DFT results

When ZrC (Fm3̄m, No. 225) (lattice parameters set to TaC values) is calculated with PBE, the mean distance to the nearest neighbour is 2.237 Å and the mean distance from the Zr site to its 6 nearest neighbours is 2.237 Å.
We ran PBEsol on NbV₂TiO₈ (Cmm2, No. 35) (shear strain of +3.38% between the [001] and [100] directions) and found that its mean distance to the nearest neighbour is 1.906 Å, its shortest distance from V to its first shell of neighbours is 1.838 Å and its longest distance from V to its first shell of neighbours is 2.045 Å.
When HfTi3O8 (R-3m) (on the lattice of HfZr3O8) is calculated with PBEsol, the mean distance to the nearest neighbour is 2.120 Å and the mean distance from the Ti site to its 8 nearest neighbours is 2.169 Å.
When KB₂C₆ (Amm2, No. 38) (+1.5% axial strain along [010] at fixed cross-section) is calculated with PBE, the mean distance to the nearest neighbour is 1.646 Å, the shortest distance from B to its first shell of neighbours is 1.528 Å and the longest distance from B to its first shell of neighbours is 1.547 Å.
When ZrCd₂SiO₆ (Fm3̄m, No. 225) (lattice parameters set to Cd₂TiSiO₆ values) is calculated with PBEsol, the mean distance to the nearest neighbour is 1.923 Å and the mean distance from the Zr site to its 6 nearest neighbours is 1.984 Å.
When Hf₄CN₃ (C2/m, No. 12) (under biaxial strain of +3% in the (001) plane, other dimensions fixed) is calculated with PBE, the mean distance to the nearest neighbour is 2.289 Å, the shortest distance from C to its first shell of neighbours is 2.278 Å and the longest distance from C to its first shell of neighbours is 2.317 Å.
When GaYP₂ (P4̄m2, No. 115) (lattice parameters set to InGaP₂ values) is calculated with PBE, the mean distance to the nearest neighbour is 2.426 Å and the mean distance from the Y site to its 4 nearest neighbours is 2.613 Å.
When alpha-PtO2 (P-3m1) (+3.6% biaxial strain in the (0001) plane, other dimensions held) is calculated with PBE+D3(BJ), the mean distance to the nearest neighbour is 2.075 Å, the shortest distance from O to its first shell of neighbours is 2.075 Å and the longest distance from O to its first shell of neighbours is 2.075 Å.
When Ru₅Si₃ (Pbam, No. 55) (+2.4% axial strain along [001] at fixed cross-section) is calculated with LDA, the mean distance to the nearest neighbour is 2.424 Å, the shortest distance from Si to its first shell of neighbours is 2.361 Å and the longest distance from Si to its first shell of neighbours is 3.076 Å.
We ran r2SCAN on SnHf₃O₈ (C222, No. 21) (lattice parameters set to Hf₃TiO₈ values) and found that its mean distance to the nearest neighbour is 2.020 Å and its mean distance from the Sn site to its 6 nearest neighbours is 2.039 Å.
We ran r2SCAN on Sc₄YN₅ (Immm, No. 71) (shear strain of +1.5% between the [100] and [010] directions) and found that its mean distance to the nearest neighbour is 2.256 Å, its shortest distance from N to its first shell of neighbours is 2.237 Å and its longest distance from N to its first shell of neighbours is 2.374 Å.
We ran PBE on a nanosheet of MoW₂S₃Se₃ (isotropic in-plane strain of +1%) and found that its mean distance to the nearest neighbour is 2.461 Å, its height between the outermost atoms is 3.409 Å, its shortest distance from S to its first shell of neighbours is 2.407 Å and its longest distance from S to its first shell of neighbours is 2.435 Å.
We ran PBEsol on wurtzite GaN (P63mc) (+2% biaxial strain in the (0001) plane, other dimensions held) and found that its mean distance to the nearest neighbour is 1.968 Å, its shortest distance from Ga to its first shell of neighbours is 1.968 Å and its longest distance from Ga to its first shell of neighbours is 1.975 Å.
When ZnMg₅O₆ (C2/m, No. 12) (shear strain of +4.5% between the [001] and [010] directions) is calculated with PBEsol, the mean distance to the nearest neighbour is 2.063 Å, the shortest distance from O to its first shell of neighbours is 2.059 Å and the longest distance from O to its first shell of neighbours is 2.199 Å.
When Ta₂LiNaO₆ (R3, No. 146) (under biaxial strain of -3% in the (101̄0) plane, other dimensions fixed) is calculated with PBE, the mean distance to the nearest neighbour is 1.972 Å, the shortest distance from Li to its first shell of neighbours is 2.083 Å and the longest distance from Li to its first shell of neighbours is 2.301 Å.
When SnNa₄O₄ (P1̄, No. 2) (+2% axial strain along [001] at fixed cross-section) is calculated with PBE, the mean distance to the nearest neighbour is 2.161 Å, the shortest distance from O to its first shell of neighbours is 1.975 Å and the longest distance from O to its first shell of neighbours is 2.012 Å.
We ran r2SCAN on Bi₂Ag₃SbSe₆ (P3̄m1, No. 164) (shear strain of +2.4% between the [11̄00] and [0001] directions) and found that its mean distance to the nearest neighbour is 2.839 Å, its shortest distance from Sb to its first shell of neighbours is 2.898 Å and its longest distance from Sb to its first shell of neighbours is 2.911 Å.
We ran PBE on a nanosheet of Hf₃ZrS₈ and found that its mean distance to the nearest neighbour is 2.557 Å, its height between the outermost atoms is 2.904 Å, its lattice constant a is 3.660 Å, its lattice constant b is 12.67 Å and its mean distance from the Hf site to its 6 nearest neighbours is 2.558 Å.
When alpha-quartz GeO₂ (P3₁21, No. 152) is calculated with PBEsol (remark: doubtful), the mean distance to the nearest neighbour is 1.751 Å and the mean distance from the Ge site to its 4 nearest neighbours is 1.754 Å.
When Zn₂SrBaO₂S₂ (Amm2, No. 38) (under biaxial strain of -2.25% in the (001) plane, other dimensions fixed) is calculated with PBEsol, the mean distance to the nearest neighbour is 2.221 Å, the shortest distance from O to its first shell of neighbours is 1.957 Å and the longest distance from O to its first shell of neighbours is 1.962 Å.
We ran PBE on SnNbBa₂O₆ (P4/mmm, No. 123) (under biaxial strain of +1.5% in the (001) plane, other dimensions fixed) and found that its mean distance to the nearest neighbour is 2.253 Å, its shortest distance from Nb to its first shell of neighbours is 1.956 Å and its longest distance from Nb to its first shell of neighbours is 2.132 Å.
When GaIn₃AsSb₃ (Pmm2, No. 25) (lattice parameters set to In₃GaPSb₃ values) is calculated with PBE, the mean distance to the nearest neighbour is 2.729 Å and the mean distance from the As site to its 4 nearest neighbours is 2.643 Å.
We ran PBE on Hg₂SSe (R3m, No. 160) (lattice parameters set to Cd₂SSe values) and found that its mean distance to the nearest neighbour is 2.597 Å and its mean distance from the Hg site to its 4 nearest neighbours is 2.628 Å.
When beta-Mo₂N (under biaxial strain of +3% in the (001) plane, other dimensions fixed) is calculated with PBEsol, the mean distance to the nearest neighbour is 2.077 Å, the shortest distance from N to its first shell of neighbours is 2.077 Å and the longest distance from N to its first shell of neighbours is 2.173 Å.